DFT results

Calculations on the etch step *NbBr2 + *Br → NbBr3(g) (the Nb is an adatom, and takes Br from the terrace) on Nb(110) at a terrace loading of 0.8 Br/nm² (1.23 nm² supercell) with r2SCAN+rVV10 (remark: not checked against measurements) yield a reaction energy excluding product desorption of 0.41 eV. With r2SCAN on HSE06 geometries, we obtain for Fe on Ga's site next to Zn on Ga's site in wurtzite GaN [P63mc] (charge -1, spin 5/2, about Cs symmetry, nucleus: Ga with 4 N at 1.91 to 1.96 Å, 3.19 Å from the atom with the most spin, mean of 2 alike) (remark: the isotropic part lacks core polarization; in a test radical the isotropic part was over 25% off the all-electron value) a Fermi contact term for ⁶⁹Ga of 6.88 MHz and a dipolar hyperfine coupling T(⁶⁹Ga) (A∥ = A<sub>iso</sub> + 2T) of 0.91 MHz. With HISS + one-dimensional multiphonon theory with HSE06 coupling, we obtain for C<sub>O</sub> in cubic In<sub>2</sub>O<sub>3</sub> (net magnetization 1 μB (q = +3), 0 μB (q = +2)) (remark: it has rearranged away from the named sites; a lower state was found; one charge is never the lowest (negative U); from an extrapolated curve; near or past the s-wave limit, so it only shows fast capture; such values missed their lab check badly, and real capture can be far faster) a direct non-radiative multiphonon capture cross-section for electrons at 300 K, defect initially in charge state +3 of 1.6e-12 cm². With HSE06 on r2SCAN geometries, we obtain for an O atom (bonded to 2 Ga and 1 Zn; 2.68 Å from the defect) at an O vacancy holding two H (charge 0; as two H on metals; the missing O was bonded to 3 Ga; nearest metals Ga at 1.7 Å, Ga at 1.9 Å, Ga at 2.3 Å, Ga at 3.3 Å and Ga at 3.4 Å) in non-crystalline Ga-Zn oxide of metal composition Ga:Zn = 5:1 (remark: such values missed their lab check; a learned potential made the glass) a ¹⁷O QCC (C_Q) of 5.74 MHz. With HSE06, we obtain for a Si vacancy near the interface of pseudomorphic Ge on Si(001) (2.1 Å into the Si from interface 1, at a site bonded to 4 Si) (remark: one site in one model; one charge is only metastable; the defect moves or rebonds away from this site; a nearby site is lower; a lower state of another sort isn't counted; this method missed its lab check; includes rebonding) an unrelaxed charge transition level (0 → -1, initial-state geometry) with respect to the valence band top of Ge of 0.02 eV, an unrelaxed charge transition level (-1 → 0, initial-state geometry) with respect to the valence band top of Ge of -0.26 eV and a mass-weighted structural difference between the equilibrium geometries in charge states 0 and -1 of 12.9 amu^½ Å. Calculations on the Sr<sub>Hf</sub>-H<sub>i</sub> complex in ordered Hf<sub>0.5</sub>Zr<sub>0.5</sub>O<sub>2</sub> [Pc] (polar orthorhombic phase, Hf and Zr in alternate (001) planes, charge -1, atom: O with 1 Zr at 1.99 Å, 1 Hf at 2.02 Å and 1 Sr at 2.26 Å, 2.3 Å from the defect) with PBEsol ΔSCF on r2SCAN geometries (remark: such values missed their lab check) yield an O 1s BE shift referenced to the same crystallographic site in the pristine host of -0.60 eV and a ΔE<sub>B</sub>(O 1s) relative to the perfect-crystal O site average of -0.83 eV. With r2SCAN ΔSCF on r2SCAN+rVV10 geometries, we obtain for an Al atom (in C2H6Al; bonded to 2 C, and to 2 O of the surface) of the adsorbed product of the step O-H* + AlMe3 → O-AlMe2* + CH4 on hydroxyl-covered (0001) face of alpha-Al<sub>2</sub>O<sub>3</sub> bearing 15.3 bridged OH groups per square nanometre (adsorbate coverage of 0.73 per nm²) (remark: not checked against measurements; the product may have lower forms) an Al 2p3/2 BE shift from Al bound to 3 C in gas-phase TMA of -2.07 eV and an initial-state part of the Al 2p3/2 shift relative to Al bonded to 3 C in gaseous AlMe3 of -1.06 eV. With r2SCAN, we obtain for an O atom (bonded to 1 In and 2 Ga; 1.76 Å from the defect) at interstitial H (charge +1; as a hydroxyl; nearest metals Ga at 2.3 Å, Ga at 2.5 Å, Ga at 2.7 Å, In at 2.9 Å and In at 3.1 Å) in non-crystalline In-Ga oxide of metal composition In:Ga = 1:5 (remark: not checked against measurements; a learned potential made the glass; without the cell's charged background, about 0.2 eV higher per unit of positive charge; with the core hole its sign may differ) an initial-state O 1s core-level shift (CLS) from the mean O binding energy in the defect-free film of -0.12 eV and an initial-state ΔBE(O 1s) vs. the same atom without the defect of 0.73 eV. With HSE06, we obtain for O interstitial near SiO<sub>2</sub> on both polar faces of Al<sub>0.25</sub>Ga<sub>0.75</sub>N (5.1 Å into the Al0.25Ga0.75N from interface 2, the N face, (000-1), of Al0.25Ga0.75N against SiO2, bonded to 2 Al + 2 Ga at charge +2, bonded to 3 Al at charge -2) (remark: one site in one model; shallow levels aren't counted; includes a wider rearrangement of the stack; the defect moves or rebonds away from this site) a most stable defect charge state with the Fermi energy at the valence-band maximum of Al<sub>0.25</sub>Ga<sub>0.75</sub>N of 2 e and an equilibrium charge state with E<sub>F</sub> at the conduction band edge of Al<sub>0.25</sub>Ga<sub>0.75</sub>N of -2 e. Calculations on a rearranged form of bare monoclinic ZrO2(001), after adsorbing 2.8 HBr per nm² (1.07 nm² cell) with RPBE//r2SCAN+rVV10 (remark: a rebuilt layer, which a real surface needn't reach) yield a vacuum-level shift ΔE<sub>vac</sub> from the unmodified surface, with the slab-interior potential as reference of 0.14 eV. With r2SCAN, we obtain for 90° Shockley partial dislocation with an Mo interstitial in Si [Fd-3m] (Burgers vector 1/6⟨112⟩, line along ⟨110⟩, glide plane (111), core structure: glide set, with the single-period reconstruction, one defect per 15.4 Å of line) a d<sub>NN</sub>(Mo) at the dislocation core, q = 0 of 2.33 Å, a net atomic charge of Mo at the dislocation core from Löwdin population analysis, charge state 0 of 0.13 e, a distance r from the core center, most stable site, charge state 0 of 1.0 Å and a Voronoi excess volume, before segregation, of its most favourable core site at charge 0 of 2.1 %. Calculations on non-polar orthorhombic (Pbcn) Hf0.5Zr0.5O2 with Al on 12.5% of the cation sites and W on 6.25% of the cation sites (stress-free, one quasi-random Hf13Zr13Al4W2O64 cell) with HSE06 on r2SCAN+rVV10 geometries (remark: not checked against measurements) yield a calculated bandgap (counting any defect levels) of 3.98 eV. Calculations on gaseous Sc(allyl)3 (name: tris(allyl)scandium) with ωB97M-V//ωB97X-D3(BJ) (remark: not checked against measurements) yield an ionization energy without geometry relaxation of 7.62 eV, an adiabatic IP of 7.14 eV, an electron affinity E(optimized neutral) − E(optimized anion) of 0.40 eV and an anion vertical detachment energy of 0.56 eV. With LAK ΔSCF on r2SCAN geometries, we obtain for an In atom (neighbours O at 2.16, 2.18, 2.21, 2.29, 2.39 and 2.60 Å; H at 1.84 Å; nearest metal In at 3.28 Å; 1.84 Å from the defect) at interstitial H (charge -1; as H on metal; nearest metals In at 1.8 Å, In at 2.1 Å, In at 2.3 Å, In at 2.8 Å and In at 3.5 Å) in amorphous In-Ga oxide (In:Ga = 3:1) (remark: not checked against measurements; a learned potential made the glass; usually not the lowest form at this charge; without the cell's charged background, about 0.2 eV higher per unit of positive charge) an In 3d chemical shift in binding energy, referenced to the average of all In sites in the defect-free film of 0.01 eV. With rev-vdW-DF2, we obtain for an ordered monolayer of C6H6O (R-OH → RO* + ½ H2, R = phenyl) on clean Al(111) (areal density 4.84 nm⁻², 2-molecule supercell) (remark: this kind of calculation missed its lab check; such changes were mostly too negative; a thicker slab binds a little more weakly) a coating-induced work function change of -0.27 eV. With r2SCAN, we obtain for oxygen vacancy with incorporated hydrogen near the interface between amorphous ZrO<sub>2</sub> and the amorphous SiO<sub>2</sub> beneath it (1.2 Å into the a-ZrO<sub>2</sub> from interface 1) (remark: one site in one model; the defect moves or rebonds away from this site; a lower structure may be missing; the passivant doesn't stay bonded at the defect; includes a wider rearrangement of the stack; an unsure charge correction; its depth differs with its charge; not checked against measurements) an energy released on binding a free H atom, with the Fermi level at the valence-band maximum of amorphous ZrO<sub>2</sub> of 5.24 eV and an E<sub>bind</sub> of H (isolated-atom reference, positive = stable against loss of the atom), E<sub>F</sub> at mid-gap of amorphous ZrO<sub>2</sub> of 3.24 eV. Calculations on CHCOH_ads on iridium (100) with rev-vdW-DF2 yield a vibrational zero-point energy change accompanying adsorption of 0.09 eV, a net Bader charge of the adsorbate of -0.26 e, a work function change upon adsorption at one adsorbate per 1.19 nm² of -0.24 eV and a maximum harmonic vibrational wavenumber of the adsorbate of 3557 cm^-1. Calculations on the reaction Mo(PhMe)2* → Mo(cyclo[C(CH2)CHCHCHCHCH])(PhMe)* + H* on Mo(110) precovered with 9.1 O per nm² (supercell area of 1.75 nm²) with optB88-vdW//rev-vdW-DF2 (remark: the same calculation in rev-vdW-DF2 missed its lab check on clean surfaces' barriers; the barrier may be too high, as the path starts above the reactants' lowest state; the layer rearranges into a higher form than its reference, and a lower one may exist) yield a reverse E<sub>a</sub> relative to isolated adsorbed products of 2.67 eV. Calculations on amorphous Ti60Si15C25 (melt-quenched, atoms at rest) with r2SCAN + Kubo-Greenwood on PBEsol geometries (remark: this method missed its lab check on glasses; some light atoms bonded to each other; a learned potential made the glass) yield a residual resistivity ρ<sub>0</sub> of 223 micro-ohm cm. With r2SCAN, we obtain for GaAlAs2 (P-4m2) with Te on 6.25% of the As sites (1.4×10²¹ cm⁻³) (ordered alloy, periodic array of neutral dopants, at the undoped r2SCAN lattice, no spin-orbit coupling) (remark: not checked against measurements) a host-core-aligned shift of the valence band maximum (VBM) with doping of -0.095 eV, a spectral weight retained by the valence band edge of 99 %, a Te character of the VBM of 5.9 %, a ΔE<sub>CBM</sub> (doped minus undoped, host cores aligned) of -0.065 eV, a Bloch character retained by the conduction band edge of 99 % and a tellurium character of the conduction band edge of 3.1 %. With rev-vdW-DF2, we obtain for an ordered monolayer of the thiol C12H26S (R-SH → RS* + ½ H2, R = dodecyl) on clean Ni(111) (areal density 5.5 nm⁻², 2-molecule supercell) (remark: not checked against measurements) a bare-surface work function Φ<sub>0</sub> of 5.37 eV. Calculations on a Ta atom (bonded to 1 H at 1.75 Å and 5 N at 2.13 to 2.34 Å; bonded to the added H; 4.5 Å into the electrode from the electrode's other outer plane) at interstitial H (3.2 Å into the electrode from the electrode's outer plane) in a stack of TaN(001)/amorphous HfO<sub>2</sub>/TaN(001) with an excess of 4.8 O atoms nm⁻² with r2SCAN ΔSCF (remark: atoms' shifts narrowly missed their lab check; one small model of the interface; the stack has a lower, rebuilt form) yield a Ta 4f BE shift vs. the same atom without the defect of -0.24 eV. With harmonic transition-state theory on rev-vdW-DF2, we obtain for the elementary step *Zn(C<sub>2</sub>H<sub>5</sub>)<sub>2</sub> + *WCl<sub>5</sub> → *Zn(C<sub>2</sub>H<sub>5</sub>)<sub>2</sub>Cl + *WCl<sub>4</sub> on the W(110) surface (remark: this method missed its lab check on barriers; only an estimate, as no saddle converged) a log10 of the forward rate constant in s⁻¹ at 200 °C, per site at unit coverages of 5.1, a log10 of the forward rate constant in s⁻¹ at 300 °C, per site at unit coverages of 6.7 and a log10 of the forward rate constant in s⁻¹ at 400 °C, per site at unit coverages of 7.9. Calculations on Si-Si scission by HF<sub>2</sub>⁻(aq) (Si model cluster: Si(SiH<sub>3</sub>)F<sub>2</sub>-SiH<sub>3</sub>) (1 additional explicit water molecule(s), etchant 1 mol/L, associative pathway) with r2SCAN-D4/SMD//B3LYP-D4 (remark: this method missed its lab check; in ωB97M-V/SMD it lies below a neighboring minimum, so is no barrier from that side; with so few waters the separated reactants lie too high, so the etchant seems too reactive) yield a Gibbs energy ΔG at 25 °C of the third TS referenced to the separated reactants (Si–F bond formation accompanied by 2 hydrogen transfers) of 39.0 kJ mol⁻¹.